Calculated properties

We ran G0W0 from r²SCAN on GaInHgS4 (space group I-4) and found that its computed G₀W₀ gap is 2.66 eV. In experiments on GaInHgS4 (hexagonal), the band gap is 2.41 eV.

When TlYO8N2 (space group P2/c) is calculated with G0W0 from r²SCAN, the computed G₀W₀ gap is 3.26 eV.

When BiTlCl6 (space group P312) is calculated with G0W0 from r²SCAN, the computed G₀W₀ gap is 3.40 eV.

We ran G0W0 from r²SCAN on LiGeBO4 (space group I-4) and found that its computed G₀W₀ gap is 8.24 eV.

We ran G0W0 from r²SCAN on PbAsF9 (space group P-1) and found that its computed G₀W₀ gap is 4.73 eV.

We ran G0W0 from r²SCAN on germanium(II) oxide (space group Pca21) and found that its computed G₀W₀ gap is 3.31 eV.

We ran G0W0 from r²SCAN on ZnInIO6 (space group P321) and found that its computed G₀W₀ gap is 3.48 eV.